Calculated properties

Task: estimate the HSE06 result for Nb on a lattice site in silicon (charge 0, spin 1/2, about D2d symmetry, nucleus: Si with 4 Si at 2.35 to 2.36 Å, 7.7 Å from the atom with the most spin, mean of 8 alike) (remark: the isotropic part lacks core polarization).
Answer: principal ²⁹Si hyperfine value (smallest in size) -0.84 MHz, principal ²⁹Si hyperfine value (middle in size) -1.01 MHz and principal ²⁹Si hyperfine value (largest in size) -1.08 MHz

Q: What does HSE06 give for a Mn-for-Si substitution in 4H-silicon carbide (4H polytype, charge +1, spin 1, on the hexagonal site of Si, about C3v symmetry, nucleus: Si with 4 C at 1.87 to 1.90 Å, 3.11 Å from the atom with the most spin, mean of 3 alike) (remark: may be spin-contaminated; the isotropic part lacks core polarization)?
A: The principal ²⁹Si hyperfine value (smallest in size) is -9.39 MHz, the principal ²⁹Si hyperfine value (middle in size) is -9.82 MHz and the principal ²⁹Si hyperfine value (largest in size) is -12.6 MHz.

Q: What does HSE06 give for a P-for-Si substitution neighboring a N monovacancy in beta-silicon nitride (#176) (charge -3, spin 1/2, on the N site with 3 Si at a mean 1.74 Å, about Cs symmetry, nucleus: Si with 4 N at 1.63 to 1.78 Å, 4.07 Å from the atom with the most spin) (remark: its atoms moved far from the named sites; the isotropic part lacks core polarization)?
A: The principal ²⁹Si hyperfine value (smallest in size) is -21.3 MHz, the principal ²⁹Si hyperfine value (middle in size) is -21.4 MHz and the principal ²⁹Si hyperfine value (largest in size) is -28.6 MHz.

Q: What does HSE06 give for a vacancy of N in Si2N2O (Cmc21) (charge 0, spin 1/2, about C1 symmetry, nucleus: Si with 1 O at 1.65 Å and 2 N at 1.77 Å, 2.77 Å from the atom with the most spin) (remark: a lower, rearranged state exists; the state is in doubt; the isotropic part lacks core polarization)?
A: The principal ²⁹Si hyperfine value (smallest in size) is 40.9 MHz, the principal ²⁹Si hyperfine value (middle in size) is 63.0 MHz and the principal ²⁹Si hyperfine value (largest in size) is 70.5 MHz.

Q: What does HSE06 give for a Ge-for-Si substitution neighboring an O interstitial in alpha-quartz silica (#154) (charge -1, spin 1/2, about C1 symmetry, nucleus: Si with 4 O at 1.60 to 1.62 Å, 4.25 Å from the atom with the most spin) (remark: the isotropic part lacks core polarization)?
A: The principal ²⁹Si hyperfine value (smallest in size) is 1.86 MHz, the principal ²⁹Si hyperfine value (middle in size) is 2.06 MHz and the principal ²⁹Si hyperfine value (largest in size) is 2.14 MHz.